Calculated properties

We ran HSE on a Si vacancy near the interface of SiO2 on 4H-SiC(1-100) (5.6 Å into the 4H-SiC from interface 2, at a site bonded to 4 C, Fermi level at the VBM of 4H-SiC, against Si) (remark: one site in one model; the defect moves or rebonds away from this site; not checked against measurements) and found that its formation energy (charge +2) is 4.03 eV, its formation energy (charge +1) is 5.31 eV and its formation energy (charge 0) is 7.40 eV.
We ran ωB97X-D3(BJ) on the gas-phase protolysis MoF5 + H2O2 → Mo(OOH)F4 + HF and found that its Mo-O distance (new bond in the first product) is 1.92 Å, its Mo-O Mayer bond order (new bond in the first product) is 1.29, its Hirshfeld charge on the Mo in the first product is 0.98 e, its H-F distance (new bond in the second product) is 0.93 Å and its H-F Mayer bond order (new bond in the second product) is 0.97.
When vacancies created by randomly removing Si atoms in TiSi (titanium monosilicide) [Pnma] (6.2 per 100 lattice sites, i.e. 12% of the Si sublattice, ferromagnetic initialization) is calculated with r²SCAN on PBEsol geometries (remark: this functional tends to overestimate metals' moments; relaxed without spin), the mean size of an atom's magnetic moment is 0.06 μB and the largest size of an atom's magnetic moment is 0.95 μB.
When Ge-substituted BP (F-43m, P-site dopant fraction 6.25%, dopant concentration 2.7×10²¹ cm⁻³) (regularly spaced neutral dopants, constrained to the pristine r2SCAN cell, no SO coupling) is calculated with LAK on r²SCAN geometries (remark: not checked against measurements), the band velocity relative to the undoped band's (corrected for the array's band folding, at the Fermi surface) is 0.97, the spectral weight kept by the unfolded band (at the Fermi surface) is 74 %, the share of the band on Ge (at the Fermi surface) is 12 % and the share of the band on the replaced atom before doping (at the Fermi surface) is 3.6 %.
We ran PBEsol ΔSCF on r²SCAN+rVV10 geometries on a C atom (bonded to O and 2 C; one of 2 alike) of intact adsorbed acetylacetone (enol) on bare alpha-Al₂O₃ (11̄02) (coverage 0.82 × 10¹⁴ cm⁻²) (remark: not checked against measurements; at best metastable, as a reacted form is lower; less sure, as electrons probably drifted into a level that the hole pulls down) and found that its core-level C 1s binding-energy shift (relative to C bonded to O and 2 C in gaseous Hacac, C-O 1.25 Å, C-C 1.43 to 1.50 Å) is 0.23 eV.
We ran transition-state theory on RPBE//r²SCAN+rVV10 on the etch step (*Si)(*SiH)2Si(NH2) + H2O(g) → (*Si)(*SiH)Si(NH2)(OH) + *SiH2 (H2O breaking the Si-Si chain bond) on Si(110):H (1 H per top Si) (cell area 1.25 nm²) (remark: r2SCAN+rVV10 missed its lab check on barriers) and found that its log10 of the rate of crossing the barrier in s⁻¹ (from the gas at 1 Torr, per free site, 25 °C) is -36.1, its log10 of the rate of crossing the barrier in s⁻¹ (from the gas at 1 Torr, per free site, 250 °C) is -19.9 and its log10 of the rate of crossing the barrier in s⁻¹ (from the gas at 1 Torr, per free site, 600 °C) is -11.1.
We ran r²SCAN with semicore states on an In atom (bonded to 5 O at 2.07 to 2.26 Å) in non-crystalline In-Zn oxide of metal composition In:Zn = 1:5 (defect-free quenched configuration #6) (remark: such values missed their lab check, which had only other elements; a learned potential made the glass) and found that its quadrupole coupling C_Q of ¹¹⁵In is -169 MHz.
We ran LAK on r²SCAN geometries on a Ga atom (bonded to 5 O; 2.59 Å from the defect) at two interstitial H from a split H2 (charge 0; as one H on metal and a hydroxyl; the metals nearest to either H are Zn at 1.6 Å, Ga at 2.4 Å, Zn at 2.5 Å, Ga at 2.6 Å and Zn at 2.7 Å) in low-density amorphous structure of InGaZnO₄ at 5.53 grams per cubic centimetre (remark: such values missed their lab check; a learned potential made the glass; the sign means little, as η is near 1) and found that its quadrupole coupling C_Q of ⁷¹Ga is 15.8 MHz.